Al3Sc (#221), isolated 1.89 nm thick (111) slab, at 300 K, for charge transport in the [10-1] direction in a slab of 8 atomic planes by RPBE on rescaled r²SCAN geometries (remark: not checked against measurements) → ballistic conductance per width 9.34 G₀/nm, ballistic conductance per cross-sectional area 0.379 ×10¹⁵ S/m², ratio to the bulk's ballistic conductance per area 0.675, ratio to the bulk's conductivity (at the same constant relaxation time) 0.385
PtAl (#198), isolated 2.93 nm thick (100) slab, thickness: 24 atomic layers, termination on both faces: Al/Pt cut 0.92 Å above the next Al/Pt layer, temperature: 300 K, current direction: less conductive in-plane <100> by PBEsol + non-self-consistent spin-orbit coupling on rescaled r²SCAN geometries (remark: not checked against measurements) → ballistic conductance per width (Fermi level shifted by -0.2 eV) 9.61 G₀/nm, ballistic conductance per width (Fermi level shifted by -0.1 eV) 7.07 G₀/nm, ballistic conductance per width (Fermi level shifted by +0.1 eV) 6.01 G₀/nm, ballistic conductance per width (Fermi level shifted by +0.2 eV) 6.73 G₀/nm
W (Im-3m), free-standing 3.02 nm thick (111) film, 33 atomic layers, 300 K, current along [10-1] by DFT-r2SCAN (remark: not checked against measurements) → ballistic conductance per width (Fermi level shifted by -0.2 eV) 17.4 G₀/nm, ballistic conductance per width (Fermi level shifted by -0.1 eV) 17.7 G₀/nm, ballistic conductance per width (Fermi level shifted by +0.1 eV) 16.4 G₀/nm, ballistic conductance per width (Fermi level shifted by +0.2 eV) 17.2 G₀/nm
NiAl (#221), isolated 1.82 nm thick (110) slab, at 300 K, for charge transport in the [1-10] direction in a slab of 9 atomic planes by PBEsol on rescaled r²SCAN geometries (remark: not checked against measurements) → ballistic conductance per width (Fermi level shifted by -0.2 eV) 21.8 G₀/nm, ballistic conductance per width (Fermi level shifted by -0.1 eV) 21.5 G₀/nm, ballistic conductance per width (Fermi level shifted by +0.1 eV) 20.8 G₀/nm, ballistic conductance per width (Fermi level shifted by +0.2 eV) 21.8 G₀/nm
RuAl (#221), isolated 1.05 nm thick (110) slab, 5 layers of atoms, upper face decorated with ordered fluorine adatoms (7.9 nm⁻²), J ∥ [1-10], T = 300 K by RPBE on rescaled r²SCAN geometries (remark: not checked against measurements; functionals differ widely on its moments) → ballistic conductance per width 10.3 G₀/nm, ballistic conductance per cross-sectional area 0.748 ×10¹⁵ S/m², ratio to the bulk's ballistic conductance per area 0.563, ratio to the bulk's conductivity (at the same constant relaxation time) 0.338, ratio to the clean film's ballistic conductance (along the same crystal direction) 0.824
Ru2Si (#62), isolated 0.4 nm thick (010) slab, at 300 K, for charge transport in the [100] direction in a slab of 2 atomic planes by DFT-r2SCAN (remark: not checked against measurements; very sensitive to the Fermi level) → ballistic conductance per width (Fermi level shifted by -0.2 eV) 4.37 G₀/nm, ballistic conductance per width (Fermi level shifted by -0.1 eV) 2.97 G₀/nm, ballistic conductance per width (Fermi level shifted by +0.1 eV) 3.41 G₀/nm, ballistic conductance per width (Fermi level shifted by +0.2 eV) 4.55 G₀/nm
PtSi (Pnma), free-standing 1.19 nm thick (001) film, 16 atomic layers, both faces Si-terminated and cut 0.66 Å above the next Pt layer, 300 K, current along [100] by RPBE on rescaled r²SCAN geometries (remark: not checked against measurements) → ballistic conductance per width 4.21 G₀/nm, ballistic conductance per cross-sectional area 0.271 ×10¹⁵ S/m², ratio to the bulk's ballistic conductance per area 0.625, ratio to the bulk's conductivity (at the same constant relaxation time) 0.448
Rh (#225), isolated 1.33 nm thick (100) slab, at 300 K, for charge transport in the [001] direction in a slab of 7 atomic planes by PBEsol on rescaled r²SCAN geometries (remark: not checked against measurements) → ballistic conductance per width 31.6 G₀/nm, ballistic conductance per cross-sectional area 1.85 ×10¹⁵ S/m², ratio to the bulk's ballistic conductance per area 0.772, ratio to the bulk's conductivity (at the same constant relaxation time) 0.608